DFT results

Lu2O3 (R3m) by HSE => calculated lowest direct bandgap 4.358 eV; vs expt.: Lu2O3 (cubic, Ia-3): band gap 5.8 eV
HfO4Sn (#65) by GW (G0W0 from PBE) => calculated lowest direct bandgap 4.037 eV
In2AlN3 (C2/m) by HSEsol => calculated lowest direct bandgap 2.256 eV
GeSiO4 (C2), -3.6% biaxial strain in the (001) plane by GGA-PBE => calculated lowest direct bandgap 4.280 eV
KLaO6Sn2 (#123), at 10 GPa by GGA-PBE => calculated lowest direct bandgap 2.452 eV
O6Si2Zr (#21), +1.2% biaxial strain in the (001) plane by HSE06@PBE => calculated lowest direct bandgap 7.005 eV
beta-tin nitride by HSE => calculated lowest direct bandgap 1.373 eV; vs expt.: Sn3N4 (γ, spinel, Fd-3m): band gap 1.55 eV
ordered Sn0.5Ge2.5N4 (#216), +1.6% uniaxial strain along [001], other dimensions held by GLLB-SC => calculated lowest direct bandgap 2.151 eV